Relaxed structures from a DFT study of these cases:
- trihydrido(trimethylamine)aluminium adsorbed on bare TiN(100)
- the reaction AlH3(NMe3) → AlH3* + NMe3* (AlH3(NMe3) = trihydrido(trimethylamine)aluminium) on bare TiN(100)
- the reaction AlH3(NMe3) → AlH2(NMe3)* + H* (AlH3(NMe3) = trihydrido(trimethylamine)aluminium) on bare TiN(100)

They can include metastable forms and reference structures, such as a clean host or a free molecule. Learned potentials proposed many of the starting structures, and made any amorphous part.

A slab (AlC3H12N53Ti52), relaxed in r2SCAN+rVV10 with the first 52 atoms held:
121
Lattice="10.77 0 0 0 10.77 0 0 0 25" pbc="T T F"
N 0 0 6
Ti 2.071 0.414 6
N 4.142 0.828 6
Ti 6.214 1.243 6
N 8.285 1.657 6
Ti 10.356 2.071 6
N 1.657 2.485 6
Ti 3.728 2.9 6
N 5.799 3.314 6
Ti 7.87 3.728 6
N 9.942 4.142 6
Ti 1.243 4.557 6
N 3.314 4.971 6
Ti 5.385 5.385 6
N 7.456 5.799 6
Ti 9.527 6.214 6
N 0.828 6.628 6
Ti 2.9 7.042 6
N 4.971 7.456 6
Ti 7.042 7.87 6
N 9.113 8.285 6
Ti 0.414 8.699 6
N 2.485 9.113 6
Ti 4.557 9.527 6
N 6.628 9.942 6
Ti 8.699 10.356 6
Ti 0 0 8.112
N 2.071 0.414 8.112
Ti 4.142 0.828 8.112
N 6.214 1.243 8.112
Ti 8.285 1.657 8.112
N 10.356 2.071 8.112
Ti 1.657 2.485 8.112
N 3.728 2.9 8.112
Ti 5.799 3.314 8.112
N 7.87 3.728 8.112
Ti 9.942 4.142 8.112
N 1.243 4.557 8.112
Ti 3.314 4.971 8.112
N 5.385 5.385 8.112
Ti 7.456 5.799 8.112
N 9.527 6.214 8.112
Ti 0.828 6.628 8.112
N 2.9 7.042 8.112
Ti 4.971 7.456 8.112
N 7.042 7.87 8.112
Ti 9.113 8.285 8.112
N 0.414 8.699 8.112
Ti 2.485 9.113 8.112
N 4.557 9.527 8.112
Ti 6.628 9.942 8.112
N 8.699 10.356 8.112
N 10.766 0.004 10.246
Ti 2.06 0.419 10.224
N 4.144 0.829 10.239
Ti 6.233 1.246 10.236
N 8.283 1.66 10.231
N 1.651 2.485 10.246
Ti 3.721 2.898 10.225
N 5.803 3.314 10.243
N 9.942 4.142 10.231
Ti 1.225 4.547 10.235
N 3.312 4.969 10.238
Ti 5.391 5.385 10.219
N 7.46 5.795 10.242
Ti 9.532 6.19 10.232
N 0.829 6.627 10.241
Ti 2.902 7.04 10.22
N 4.972 7.455 10.236
Ti 7.041 7.873 10.217
N 9.113 8.285 10.239
Ti 0.414 8.702 10.226
N 2.485 9.115 10.237
Ti 4.556 9.526 10.219
N 6.629 9.942 10.239
Ti 8.699 10.382 10.233
Ti 10.336 2.084 10.304
Ti 7.896 3.712 10.25
Ti 4.156 0.821 12.23
Ti 1.715 2.481 12.246
Ti 5.782 3.321 12.234
Ti 3.314 4.979 12.23
Ti 7.446 5.803 12.232
Ti 0.839 6.648 12.234
Ti 4.971 7.454 12.231
Ti 9.108 8.272 12.229
Ti 2.498 9.114 12.231
Ti 6.623 9.925 12.233
Ti 0.016 10.714 12.246
Ti 8.224 1.631 12.309
Ti 9.953 4.211 12.308
N 2.079 0.408 12.378
N 6.195 1.233 12.395
N 3.73 2.9 12.4
N 7.85 3.74 12.37
N 1.266 4.566 12.371
N 5.385 5.388 12.391
N 9.525 6.233 12.395
N 2.905 7.043 12.39
N 7.039 7.868 12.39
N 0.42 8.698 12.399
N 4.558 9.522 12.39
N 8.7 10.332 12.37
N 10.359 2.07 12.46
H 8.444 1.617 14.23
H 10.045 4.013 14.229
Al 9.948 2.345 14.391
H 0.407 1.526 15.049
H 7.224 3.101 15.607
H 8.208 4.574 15.607
C 7.962 3.673 16.17
N 9.178 2.86 16.329
H 8.116 1.062 16.498
H 10.434 4.529 16.498
H 9.767 1.021 17.145
C 8.863 1.623 17.058
H 0.332 3.019 17.146
C 10.2 3.624 17.058
H 7.55 3.948 17.147
H 8.476 1.85 18.058
H 9.842 3.895 18.058

A slab (AlC3H12N53Ti52), relaxed in r2SCAN+rVV10 with the first 52 atoms held:
121
Lattice="10.77 0 0 0 10.77 0 0 0 25" pbc="T T F"
N 0 0 6
Ti 2.071 0.414 6
N 4.142 0.828 6
Ti 6.214 1.243 6
N 8.285 1.657 6
Ti 10.356 2.071 6
N 1.657 2.485 6
Ti 3.728 2.9 6
N 5.799 3.314 6
Ti 7.87 3.728 6
N 9.942 4.142 6
Ti 1.243 4.557 6
N 3.314 4.971 6
Ti 5.385 5.385 6
N 7.456 5.799 6
Ti 9.527 6.214 6
N 0.828 6.628 6
Ti 2.9 7.042 6
N 4.971 7.456 6
Ti 7.042 7.87 6
N 9.113 8.285 6
Ti 0.414 8.699 6
N 2.485 9.113 6
Ti 4.557 9.527 6
N 6.628 9.942 6
Ti 8.699 10.356 6
Ti 0 0 8.112
N 2.071 0.414 8.112
Ti 4.142 0.828 8.112
N 6.214 1.243 8.112
Ti 8.285 1.657 8.112
N 10.356 2.071 8.112
Ti 1.657 2.485 8.112
N 3.728 2.9 8.112
Ti 5.799 3.314 8.112
N 7.87 3.728 8.112
Ti 9.942 4.142 8.112
N 1.243 4.557 8.112
Ti 3.314 4.971 8.112
N 5.385 5.385 8.112
Ti 7.456 5.799 8.112
N 9.527 6.214 8.112
Ti 0.828 6.628 8.112
N 2.9 7.042 8.112
Ti 4.971 7.456 8.112
N 7.042 7.87 8.112
Ti 9.113 8.285 8.112
N 0.414 8.699 8.112
Ti 2.485 9.113 8.112
N 4.557 9.527 8.112
Ti 6.628 9.942 8.112
N 8.699 10.356 8.112
Ti 2.074 0.415 10.217
N 4.145 0.83 10.237
N 8.287 1.657 10.224
Ti 10.338 2.068 10.228
N 1.657 2.487 10.236
Ti 3.752 2.904 10.232
Ti 7.854 3.705 10.246
N 9.939 4.142 10.239
Ti 1.247 4.56 10.216
N 3.317 4.97 10.24
Ti 5.389 5.37 10.237
N 7.455 5.798 10.245
Ti 9.524 6.21 10.219
N 0.826 6.627 10.236
Ti 2.899 7.041 10.22
N 4.972 7.453 10.242
Ti 7.037 7.887 10.236
N 9.108 8.288 10.244
Ti 0.408 8.694 10.218
N 2.487 9.113 10.236
Ti 4.576 9.533 10.232
Ti 8.674 10.369 10.247
N 10.767 10.768 10.239
Ti 6.229 1.244 10.285
N 5.803 3.312 10.252
N 6.627 9.944 10.253
Ti 4.06 0.816 12.221
Ti 1.642 2.493 12.224
Ti 9.948 4.162 12.23
Ti 3.3 4.972 12.235
Ti 7.461 5.811 12.238
Ti 0.826 6.63 12.23
Ti 4.963 7.439 12.237
Ti 9.119 8.285 12.237
Ti 2.484 9.099 12.227
Ti 0.022 10.757 12.23
Ti 8.385 1.674 12.283
Ti 5.772 3.362 12.327
Ti 6.61 9.885 12.327
N 2.066 0.41 12.399
N 6.219 1.243 12.377
N 10.384 2.08 12.388
N 3.707 2.896 12.376
N 7.885 3.746 12.368
N 1.242 4.562 12.389
N 5.376 5.391 12.411
N 9.53 6.216 12.392
N 2.892 7.04 12.392
N 7.041 7.862 12.411
N 0.413 8.694 12.391
N 4.532 9.52 12.376
N 8.719 10.345 12.367
Al 6.554 1.31 14.261
H 8.184 1.635 14.273
H 5.771 2.819 14.326
H 6.407 10.388 14.327
H 4.693 0.033 16.223
H 4.344 1.777 16.22
N 6.38 1.278 16.342
H 6.136 3.359 16.474
H 6.957 10.033 16.476
H 8.278 0.431 16.631
H 7.805 2.792 16.627
C 4.968 0.996 16.656
C 7.243 0.223 16.902
C 6.77 2.585 16.9
H 4.811 0.966 17.74
H 7.147 0.192 17.993
H 6.67 2.577 17.991

A slab (AlC3H12N53Ti52), relaxed in r2SCAN+rVV10 with the first 52 atoms held:
121
Lattice="10.77 0 0 0 10.77 0 0 0 25" pbc="T T F"
N 0 0 6
Ti 2.071 0.414 6
N 4.142 0.828 6
Ti 6.214 1.243 6
N 8.285 1.657 6
Ti 10.356 2.071 6
N 1.657 2.485 6
Ti 3.728 2.9 6
N 5.799 3.314 6
Ti 7.87 3.728 6
N 9.942 4.142 6
Ti 1.243 4.557 6
N 3.314 4.971 6
Ti 5.385 5.385 6
N 7.456 5.799 6
Ti 9.527 6.214 6
N 0.828 6.628 6
Ti 2.9 7.042 6
N 4.971 7.456 6
Ti 7.042 7.87 6
N 9.113 8.285 6
Ti 0.414 8.699 6
N 2.485 9.113 6
Ti 4.557 9.527 6
N 6.628 9.942 6
Ti 8.699 10.356 6
Ti 0 0 8.112
N 2.071 0.414 8.112
Ti 4.142 0.828 8.112
N 6.214 1.243 8.112
Ti 8.285 1.657 8.112
N 10.356 2.071 8.112
Ti 1.657 2.485 8.112
N 3.728 2.9 8.112
Ti 5.799 3.314 8.112
N 7.87 3.728 8.112
Ti 9.942 4.142 8.112
N 1.243 4.557 8.112
Ti 3.314 4.971 8.112
N 5.385 5.385 8.112
Ti 7.456 5.799 8.112
N 9.527 6.214 8.112
Ti 0.828 6.628 8.112
N 2.9 7.042 8.112
Ti 4.971 7.456 8.112
N 7.042 7.87 8.112
Ti 9.113 8.285 8.112
N 0.414 8.699 8.112
Ti 2.485 9.113 8.112
N 4.557 9.527 8.112
Ti 6.628 9.942 8.112
N 8.699 10.356 8.112
Ti 2.075 0.391 10.23
N 4.142 0.826 10.24
Ti 6.212 1.242 10.22
N 8.284 1.656 10.236
Ti 10.355 2.068 10.217
N 1.658 2.485 10.235
Ti 3.731 2.896 10.216
N 5.799 3.316 10.236
Ti 7.866 3.736 10.218
N 9.94 4.146 10.239
Ti 1.242 4.574 10.228
N 3.315 4.974 10.239
Ti 5.383 5.388 10.22
N 7.459 5.805 10.244
Ti 9.54 6.238 10.246
N 0.828 6.624 10.221
Ti 2.876 7.057 10.246
N 4.969 7.458 10.245
Ti 7.059 7.875 10.236
Ti 4.542 9.524 10.237
N 6.625 9.94 10.242
Ti 8.705 10.338 10.231
N 0.002 10.765 10.237
N 9.116 8.286 10.254
Ti 0.418 8.681 10.285
N 2.484 9.109 10.254
Ti 10.758 0.079 12.222
Ti 4.144 0.842 12.235
Ti 8.271 1.659 12.227
Ti 1.665 2.499 12.224
Ti 5.801 3.316 12.231
Ti 9.929 4.12 12.23
Ti 3.333 4.964 12.231
Ti 7.458 5.795 12.237
Ti 4.982 7.452 12.238
Ti 6.61 9.95 12.237
Ti 0.843 6.529 12.281
Ti 9.059 8.304 12.325
Ti 2.53 9.14 12.324
N 2.067 0.435 12.374
N 6.212 1.25 12.392
N 10.351 2.075 12.398
N 3.734 2.9 12.39
N 7.865 3.729 12.39
N 1.251 4.528 12.387
N 5.387 5.382 12.392
N 9.516 6.194 12.369
N 2.919 7.028 12.369
N 7.034 7.871 12.412
N 0.415 8.692 12.381
N 4.562 9.536 12.411
N 8.692 10.379 12.375
H 0.808 6.712 14.241
Al 0.485 8.344 14.272
H 9.577 8.541 14.36
H 1.962 9.165 14.358
N 0.492 8.319 16.367
H 10.419 6.401 16.454
H 2.01 6.875 16.45
H 9.25 7.729 16.48
H 2.575 8.552 16.479
H 10.017 10.007 16.469
H 0.99 10.356 16.466
C 10.219 7.397 16.848
C 1.811 7.87 16.846
C 0.218 9.685 16.845
H 10.212 7.367 17.943
H 1.829 7.843 17.941
H 0.214 9.718 17.941

A slab (AlC3H12N53Ti52), relaxed in r2SCAN+rVV10 with the first 52 atoms held:
121
Lattice="10.77 0 0 0 10.77 0 0 0 25" pbc="T T F"
N 0 0 6
Ti 2.071 0.414 6
N 4.142 0.828 6
Ti 6.214 1.243 6
N 8.285 1.657 6
Ti 10.356 2.071 6
N 1.657 2.485 6
Ti 3.728 2.9 6
N 5.799 3.314 6
Ti 7.87 3.728 6
N 9.942 4.142 6
Ti 1.243 4.557 6
N 3.314 4.971 6
Ti 5.385 5.385 6
N 7.456 5.799 6
Ti 9.527 6.214 6
N 0.828 6.628 6
Ti 2.9 7.042 6
N 4.971 7.456 6
Ti 7.042 7.87 6
N 9.113 8.285 6
Ti 0.414 8.699 6
N 2.485 9.113 6
Ti 4.557 9.527 6
N 6.628 9.942 6
Ti 8.699 10.356 6
Ti 0 0 8.112
N 2.071 0.414 8.112
Ti 4.142 0.828 8.112
N 6.214 1.243 8.112
Ti 8.285 1.657 8.112
N 10.356 2.071 8.112
Ti 1.657 2.485 8.112
N 3.728 2.9 8.112
Ti 5.799 3.314 8.112
N 7.87 3.728 8.112
Ti 9.942 4.142 8.112
N 1.243 4.557 8.112
Ti 3.314 4.971 8.112
N 5.385 5.385 8.112
Ti 7.456 5.799 8.112
N 9.527 6.214 8.112
Ti 0.828 6.628 8.112
N 2.9 7.042 8.112
Ti 4.971 7.456 8.112
N 7.042 7.87 8.112
Ti 9.113 8.285 8.112
N 0.414 8.699 8.112
Ti 2.485 9.113 8.112
N 4.557 9.527 8.112
Ti 6.628 9.942 8.112
N 8.699 10.356 8.112
N 0.001 0 10.231
Ti 2.053 0.405 10.235
N 4.141 0.827 10.238
Ti 6.22 1.243 10.219
N 8.288 1.653 10.242
Ti 10.36 2.049 10.233
N 1.657 2.486 10.241
Ti 3.73 2.898 10.22
N 5.801 3.313 10.236
Ti 7.87 3.731 10.217
N 9.942 4.142 10.24
Ti 1.242 4.561 10.225
N 3.313 4.972 10.237
Ti 5.384 5.384 10.22
N 7.457 5.799 10.24
Ti 9.528 6.239 10.233
N 0.824 6.632 10.247
Ti 2.889 7.045 10.224
N 4.973 7.457 10.239
Ti 7.061 7.873 10.234
N 9.111 8.287 10.23
N 2.479 9.112 10.247
Ti 4.549 9.525 10.224
N 6.631 9.942 10.243
Ti 0.393 8.713 10.303
Ti 8.725 10.339 10.251
Ti 4.142 0.837 12.23
Ti 8.275 1.661 12.233
Ti 1.668 2.506 12.234
Ti 5.799 3.311 12.231
Ti 9.936 4.13 12.229
Ti 3.326 4.973 12.231
Ti 7.451 5.782 12.233
Ti 0.844 6.573 12.246
Ti 4.984 7.449 12.23
Ti 2.543 9.11 12.246
Ti 6.611 9.949 12.233
Ti 0.012 0.068 12.309
Ti 9.052 8.258 12.308
N 2.094 0.425 12.371
N 6.213 1.246 12.392
N 10.353 2.09 12.395
N 3.734 2.901 12.389
N 7.867 3.726 12.39
N 1.249 4.556 12.398
N 5.386 5.38 12.39
N 9.528 6.19 12.37
N 2.907 7.036 12.379
N 7.023 7.861 12.394
N 4.558 9.527 12.399
N 8.679 10.368 12.371
N 0.416 8.698 12.462
H 9.265 8.247 14.227
H 0.111 10.638 14.231
Al 0 8.971 14.393
H 1.218 8.144 15.06
H 9.063 0.462 15.606
H 8.049 9.78 15.574
C 8.79 10.33 16.154
N 9.987 9.491 16.324
H 0.515 0.356 16.513
H 8.877 7.719 16.473
C 9.635 8.257 17.042
H 10.522 7.631 17.13
C 0.244 10.23 17.071
H 8.367 10.603 17.128
H 1.127 9.601 17.179
H 9.247 8.487 18.042
H 10.644 10.515 18.062

A slab (AlC3H12N53Ti52), relaxed in r2SCAN+rVV10 with the first 52 atoms held:
121
Lattice="10.77 0 0 0 10.77 0 0 0 25" pbc="T T F"
N 0 0 6
Ti 2.071 0.414 6
N 4.142 0.828 6
Ti 6.214 1.243 6
N 8.285 1.657 6
Ti 10.356 2.071 6
N 1.657 2.485 6
Ti 3.728 2.9 6
N 5.799 3.314 6
Ti 7.87 3.728 6
N 9.942 4.142 6
Ti 1.243 4.557 6
N 3.314 4.971 6
Ti 5.385 5.385 6
N 7.456 5.799 6
Ti 9.527 6.214 6
N 0.828 6.628 6
Ti 2.9 7.042 6
N 4.971 7.456 6
Ti 7.042 7.87 6
N 9.113 8.285 6
Ti 0.414 8.699 6
N 2.485 9.113 6
Ti 4.557 9.527 6
N 6.628 9.942 6
Ti 8.699 10.356 6
Ti 0 0 8.112
N 2.071 0.414 8.112
Ti 4.142 0.828 8.112
N 6.214 1.243 8.112
Ti 8.285 1.657 8.112
N 10.356 2.071 8.112
Ti 1.657 2.485 8.112
N 3.728 2.9 8.112
Ti 5.799 3.314 8.112
N 7.87 3.728 8.112
Ti 9.942 4.142 8.112
N 1.243 4.557 8.112
Ti 3.314 4.971 8.112
N 5.385 5.385 8.112
Ti 7.456 5.799 8.112
N 9.527 6.214 8.112
Ti 0.828 6.628 8.112
N 2.9 7.042 8.112
Ti 4.971 7.456 8.112
N 7.042 7.87 8.112
Ti 9.113 8.285 8.112
N 0.414 8.699 8.112
Ti 2.485 9.113 8.112
N 4.557 9.527 8.112
Ti 6.628 9.942 8.112
N 8.699 10.356 8.112
Ti 2.074 0.414 10.217
N 4.143 0.827 10.239
Ti 6.217 1.223 10.235
N 8.285 1.653 10.243
Ti 10.356 2.065 10.219
N 1.656 2.484 10.236
Ti 3.726 2.9 10.219
N 5.8 3.312 10.239
Ti 7.869 3.735 10.224
N 9.94 4.144 10.238
Ti 1.241 4.554 10.219
N 3.315 4.971 10.237
Ti 5.388 5.396 10.224
N 7.455 5.805 10.246
Ti 9.518 6.232 10.235
N 0.828 6.627 10.241
Ti 2.904 7.042 10.225
N 4.975 7.46 10.246
N 9.113 8.284 10.23
Ti 0.391 8.694 10.233
N 2.486 9.113 10.239
Ti 4.582 9.527 10.233
N 6.63 9.943 10.231
N 10.766 10.767 10.242
Ti 7.056 7.89 10.303
Ti 8.682 10.33 10.25
Ti 0.004 0.01 12.233
Ti 4.125 0.833 12.233
Ti 8.292 1.674 12.234
Ti 1.654 2.485 12.231
Ti 5.792 3.3 12.23
Ti 9.95 4.142 12.229
Ti 3.315 4.958 12.231
Ti 7.453 5.741 12.246
Ti 0.849 6.617 12.234
Ti 4.917 7.44 12.246
Ti 2.474 9.118 12.228
Ti 9.181 8.273 12.308
Ti 6.601 10.002 12.308
N 2.069 0.417 12.39
N 6.204 1.261 12.395
N 10.359 2.071 12.392
N 3.723 2.899 12.389
N 7.871 3.726 12.4
N 1.244 4.551 12.389
N 5.379 5.378 12.378
N 9.537 6.19 12.371
N 2.899 7.036 12.398
N 0.434 8.701 12.394
N 4.533 9.526 12.37
N 8.711 10.376 12.371
N 7.041 7.867 12.461
H 8.986 8.18 14.226
H 6.584 9.781 14.23
Al 7.319 8.281 14.392
H 6.505 7.054 15.059
H 8.067 0.248 15.593
H 9.544 10.042 15.569
C 8.652 10.284 16.147
N 7.848 9.063 16.321
H 9.53 7.822 16.482
H 6.041 10.11 16.501
C 8.627 8.051 17.048
H 8.03 7.144 17.145
C 6.617 9.375 17.062
H 8.942 10.699 17.119
H 6.026 8.466 17.167
H 8.903 8.415 18.045
H 6.853 9.777 18.055

A slab (AlC3H12N53Ti52), relaxed in r2SCAN+rVV10 with the first 52 atoms held:
121
Lattice="10.77 0 0 0 10.77 0 0 0 25" pbc="T T F"
N 0 0 6
Ti 2.071 0.414 6
N 4.142 0.828 6
Ti 6.214 1.243 6
N 8.285 1.657 6
Ti 10.356 2.071 6
N 1.657 2.485 6
Ti 3.728 2.9 6
N 5.799 3.314 6
Ti 7.87 3.728 6
N 9.942 4.142 6
Ti 1.243 4.557 6
N 3.314 4.971 6
Ti 5.385 5.385 6
N 7.456 5.799 6
Ti 9.527 6.214 6
N 0.828 6.628 6
Ti 2.9 7.042 6
N 4.971 7.456 6
Ti 7.042 7.87 6
N 9.113 8.285 6
Ti 0.414 8.699 6
N 2.485 9.113 6
Ti 4.557 9.527 6
N 6.628 9.942 6
Ti 8.699 10.356 6
Ti 0 0 8.112
N 2.071 0.414 8.112
Ti 4.142 0.828 8.112
N 6.214 1.243 8.112
Ti 8.285 1.657 8.112
N 10.356 2.071 8.112
Ti 1.657 2.485 8.112
N 3.728 2.9 8.112
Ti 5.799 3.314 8.112
N 7.87 3.728 8.112
Ti 9.942 4.142 8.112
N 1.243 4.557 8.112
Ti 3.314 4.971 8.112
N 5.385 5.385 8.112
Ti 7.456 5.799 8.112
N 9.527 6.214 8.112
Ti 0.828 6.628 8.112
N 2.9 7.042 8.112
Ti 4.971 7.456 8.112
N 7.042 7.87 8.112
Ti 9.113 8.285 8.112
N 0.414 8.699 8.112
Ti 2.485 9.113 8.112
N 4.557 9.527 8.112
Ti 6.628 9.942 8.112
N 8.699 10.356 8.112
N 0.001 0.001 10.231
Ti 2.053 0.404 10.235
N 4.141 0.827 10.238
Ti 6.22 1.243 10.219
N 8.288 1.653 10.242
Ti 10.36 2.049 10.233
N 1.657 2.485 10.241
Ti 3.731 2.898 10.219
N 5.801 3.313 10.236
Ti 7.87 3.731 10.217
N 9.942 4.142 10.24
Ti 1.242 4.561 10.225
N 3.313 4.972 10.237
Ti 5.384 5.384 10.219
N 7.457 5.8 10.239
Ti 9.527 6.239 10.233
N 0.824 6.633 10.247
Ti 2.889 7.045 10.224
N 4.973 7.457 10.239
Ti 7.062 7.874 10.235
N 9.112 8.287 10.23
N 2.479 9.112 10.247
Ti 4.549 9.526 10.224
N 6.631 9.942 10.243
Ti 0.394 8.713 10.303
Ti 8.725 10.339 10.25
Ti 4.142 0.837 12.229
Ti 8.275 1.661 12.233
Ti 1.668 2.506 12.234
Ti 5.799 3.311 12.231
Ti 9.936 4.131 12.229
Ti 3.326 4.973 12.231
Ti 7.451 5.782 12.232
Ti 0.844 6.574 12.246
Ti 4.984 7.45 12.231
Ti 2.543 9.11 12.246
Ti 6.611 9.949 12.234
Ti 0.012 0.067 12.308
Ti 9.053 8.257 12.308
N 2.094 0.425 12.371
N 6.213 1.246 12.392
N 10.354 2.091 12.395
N 3.734 2.901 12.389
N 7.867 3.726 12.39
N 1.248 4.557 12.398
N 5.386 5.38 12.389
N 9.528 6.19 12.37
N 2.907 7.036 12.379
N 7.023 7.861 12.395
N 4.558 9.528 12.399
N 8.679 10.368 12.37
N 0.417 8.698 12.463
H 9.269 8.24 14.226
H 0.106 10.644 14.228
Al 10.767 8.978 14.394
H 1.218 8.162 15.069
H 8.024 9.755 15.545
H 9.013 0.454 15.557
C 8.751 10.328 16.12
N 9.961 9.513 16.314
H 0.452 0.407 16.492
H 8.887 7.72 16.478
C 9.623 8.285 17.049
C 0.199 10.281 17.058
H 8.317 10.613 17.086
H 10.523 7.68 17.165
H 1.095 9.673 17.177
H 9.213 8.525 18.037
H 10.587 10.569 18.045

A slab (AlC3H12N53Ti52), relaxed in r2SCAN+rVV10 with the first 52 atoms held:
121
Lattice="10.77 0 0 0 10.77 0 0 0 25" pbc="T T F"
N 0 0 6
Ti 2.071 0.414 6
N 4.142 0.828 6
Ti 6.214 1.243 6
N 8.285 1.657 6
Ti 10.356 2.071 6
N 1.657 2.485 6
Ti 3.728 2.9 6
N 5.799 3.314 6
Ti 7.87 3.728 6
N 9.942 4.142 6
Ti 1.243 4.557 6
N 3.314 4.971 6
Ti 5.385 5.385 6
N 7.456 5.799 6
Ti 9.527 6.214 6
N 0.828 6.628 6
Ti 2.9 7.042 6
N 4.971 7.456 6
Ti 7.042 7.87 6
N 9.113 8.285 6
Ti 0.414 8.699 6
N 2.485 9.113 6
Ti 4.557 9.527 6
N 6.628 9.942 6
Ti 8.699 10.356 6
Ti 0 0 8.112
N 2.071 0.414 8.112
Ti 4.142 0.828 8.112
N 6.214 1.243 8.112
Ti 8.285 1.657 8.112
N 10.356 2.071 8.112
Ti 1.657 2.485 8.112
N 3.728 2.9 8.112
Ti 5.799 3.314 8.112
N 7.87 3.728 8.112
Ti 9.942 4.142 8.112
N 1.243 4.557 8.112
Ti 3.314 4.971 8.112
N 5.385 5.385 8.112
Ti 7.456 5.799 8.112
N 9.527 6.214 8.112
Ti 0.828 6.628 8.112
N 2.9 7.042 8.112
Ti 4.971 7.456 8.112
N 7.042 7.87 8.112
Ti 9.113 8.285 8.112
N 0.414 8.699 8.112
Ti 2.485 9.113 8.112
N 4.557 9.527 8.112
Ti 6.628 9.942 8.112
N 8.699 10.356 8.112
Ti 2.076 0.416 10.22
N 4.147 0.83 10.242
N 8.284 1.659 10.235
Ti 10.333 2.069 10.237
N 1.653 2.486 10.236
Ti 3.736 2.899 10.221
N 5.803 3.312 10.244
Ti 7.868 3.724 10.245
N 9.939 4.141 10.235
Ti 1.239 4.559 10.217
N 3.317 4.971 10.236
Ti 5.406 5.386 10.233
Ti 9.509 6.206 10.225
N 0.823 6.628 10.235
Ti 2.899 7.042 10.215
N 4.972 7.456 10.24
Ti 7.043 7.874 10.245
N 9.111 8.287 10.238
Ti 0.408 8.696 10.218
N 2.487 9.114 10.236
Ti 4.575 9.536 10.233
N 6.628 9.937 10.235
Ti 8.673 10.367 10.24
N 10.766 10.769 10.24
Ti 6.23 1.233 10.298
N 7.457 5.799 10.251
Ti 4.063 0.825 12.234
Ti 1.639 2.494 12.229
Ti 5.778 3.386 12.234
Ti 9.95 4.158 12.23
Ti 3.293 4.97 12.227
Ti 0.833 6.633 12.224
Ti 4.954 7.437 12.231
Ti 9.128 8.287 12.229
Ti 2.483 9.101 12.228
Ti 0.02 10.76 12.233
Ti 8.37 1.672 12.299
Ti 7.476 5.818 12.345
Ti 6.623 9.859 12.298
N 2.067 0.413 12.395
N 10.375 2.079 12.396
N 3.721 2.905 12.384
N 7.869 3.734 12.365
N 1.243 4.562 12.39
N 5.37 5.385 12.386
N 9.544 6.22 12.368
N 2.894 7.041 12.389
N 7.041 7.859 12.385
N 0.417 8.696 12.39
N 4.536 9.521 12.377
N 8.717 10.345 12.354
N 6.195 1.253 12.48
Al 6.597 0.99 14.307
H 8.16 1.561 14.325
H 6.642 10.099 14.333
H 9.66 5.146 14.788
N 7.663 5.797 14.766
H 9.004 7.413 14.846
H 8.443 3.841 14.869
H 7.287 7.865 14.958
H 6.113 4.401 15.065
H 5.602 6.096 15.076
C 8.696 4.844 15.206
C 8.032 7.132 15.261
H 5.634 1.682 15.374
C 6.388 5.407 15.385
H 8.783 4.846 16.302
H 8.12 7.127 16.357
H 6.469 5.415 16.481

A slab (AlC3H12N53Ti52), relaxed in r2SCAN+rVV10 with the first 52 atoms held:
121
Lattice="10.77 0 0 0 10.77 0 0 0 25" pbc="T T F"
N 0 0 6
Ti 2.071 0.414 6
N 4.142 0.828 6
Ti 6.214 1.243 6
N 8.285 1.657 6
Ti 10.356 2.071 6
N 1.657 2.485 6
Ti 3.728 2.9 6
N 5.799 3.314 6
Ti 7.87 3.728 6
N 9.942 4.142 6
Ti 1.243 4.557 6
N 3.314 4.971 6
Ti 5.385 5.385 6
N 7.456 5.799 6
Ti 9.527 6.214 6
N 0.828 6.628 6
Ti 2.9 7.042 6
N 4.971 7.456 6
Ti 7.042 7.87 6
N 9.113 8.285 6
Ti 0.414 8.699 6
N 2.485 9.113 6
Ti 4.557 9.527 6
N 6.628 9.942 6
Ti 8.699 10.356 6
Ti 0 0 8.112
N 2.071 0.414 8.112
Ti 4.142 0.828 8.112
N 6.214 1.243 8.112
Ti 8.285 1.657 8.112
N 10.356 2.071 8.112
Ti 1.657 2.485 8.112
N 3.728 2.9 8.112
Ti 5.799 3.314 8.112
N 7.87 3.728 8.112
Ti 9.942 4.142 8.112
N 1.243 4.557 8.112
Ti 3.314 4.971 8.112
N 5.385 5.385 8.112
Ti 7.456 5.799 8.112
N 9.527 6.214 8.112
Ti 0.828 6.628 8.112
N 2.9 7.042 8.112
Ti 4.971 7.456 8.112
N 7.042 7.87 8.112
Ti 9.113 8.285 8.112
N 0.414 8.699 8.112
Ti 2.485 9.113 8.112
N 4.557 9.527 8.112
Ti 6.628 9.942 8.112
N 8.699 10.356 8.112
Ti 2.069 0.41 10.213
N 4.144 0.827 10.235
Ti 6.229 1.245 10.228
N 8.284 1.655 10.249
Ti 10.336 2.071 10.23
N 1.653 2.486 10.238
Ti 3.731 2.896 10.218
N 5.801 3.313 10.233
Ti 7.875 3.718 10.233
N 9.94 4.144 10.243
Ti 1.237 4.572 10.233
N 3.315 4.969 10.238
Ti 5.39 5.385 10.224
N 7.46 5.8 10.245
N 0.828 6.626 10.235
Ti 2.878 7.038 10.234
N 4.971 7.457 10.237
Ti 7.066 7.876 10.23
N 9.115 8.29 10.234
Ti 0.398 8.673 10.242
N 2.483 9.112 10.239
Ti 4.561 9.529 10.217
N 6.629 9.941 10.235
Ti 8.697 10.355 10.246
N 10.769 10.766 10.242
Ti 9.539 6.228 10.295
Ti 0.015 0.016 12.23
Ti 4.134 0.826 12.225
Ti 1.673 2.484 12.227
Ti 5.796 3.303 12.227
Ti 9.948 4.068 12.231
Ti 3.334 4.957 12.234
Ti 7.382 5.789 12.232
Ti 4.954 7.463 12.229
Ti 2.491 9.126 12.232
Ti 6.608 9.938 12.231
Ti 8.265 1.635 12.345
Ti 0.919 6.629 12.303
Ti 9.093 8.361 12.298
N 2.075 0.415 12.389
N 6.196 1.239 12.369
N 10.366 2.07 12.386
N 3.729 2.893 12.391
N 7.866 3.733 12.371
N 1.252 4.538 12.378
N 5.383 5.38 12.398
N 2.92 7.045 12.394
N 7.025 7.868 12.378
N 0.428 8.715 12.353
N 4.553 9.531 12.389
N 8.695 10.365 12.385
N 9.518 6.196 12.478
Al 9.789 6.591 14.307
H 0.677 6.652 14.33
H 9.205 8.148 14.333
H 6.605 0.12 14.808
N 8.082 1.614 14.769
H 6.152 2.444 14.806
H 7.486 3.628 14.931
H 8.282 10.29 14.915
H 10.105 1.117 15.069
H 9.754 2.853 15.09
C 7.597 0.305 15.232
C 7.139 2.642 15.236
C 9.388 1.872 15.393
H 9.122 5.593 15.361
H 7.506 0.291 16.327
H 7.046 2.614 16.331
H 9.307 1.845 16.488
